DFT results

Compound & System & Method & Remark & Thermochemical threshold energy at 0 K [eV] \\
\hline
gas-phase dissociative electron attachment e⁻ + nPrSH → C2H5 + CH2SH⁻ & parent molecule: 1-propanethiol & PBE0-D3(BJ)//ωB97X-D3(BJ) & not checked against measurements & 2.91 \\